Simulation summary

Crystal & Theory & Remark & Reaction energy (electronic) [eV] & Gibbs reaction energy at 200 °C, all gases at 1 bar each [eV] & Gibbs reaction energy at 300 °C, all gases at 1 bar each [eV] & Gibbs reaction energy at 400 °C, all gases at 1 bar each [eV] \\
\hline
reaction WOCl4(g) + 8/17 (CH3)3CNH2(g) → W(s) + 5/17 CH3CCH(g) + CO(g) + 4/17 N2(g) + 4 HCl(g) & r²SCAN+rVV10//rev-vdW-DF2 & this method missed its lab check, putting depositions too far uphill & 4.93 & 1.69 & 1.11 & 0.54 \\
reaction 5 MoH2Cp2(g) + 3 SiH3CH3(g) → Mo5Si3(s) + 53/5 CpH(g) + 36/5 H2(g) & rev-vdW-DF2 & this method missed its lab check, putting depositions too far uphill & 0.26 & -6.57 & -7.94 & -9.29 \\
reaction Hf(CH3O)(MeCp)2(CH3)(g) + SiHCl3(g) → HfSi(s) + 2 cyclo[C(CH2)CHCHCHCH](g) + CO(g) + H2(g) + CH4(g) + 3 HCl(g) & optB88-vdW//rev-vdW-DF2 & this method missed its lab check, putting depositions too far uphill & 8.00 & 3.39 & 2.56 & 1.74 \\
the reaction 1/4 [Al(CH3)2Cl]2(g) + 1/4 [CuCl]4(g) → Cu(s) + 1/2 AlCl3(g) + CH3(g) & rev-vdW-DF2 & this method missed its lab check, putting depositions too far uphill & 1.07 & 0.34 & 0.22 & 0.09 \\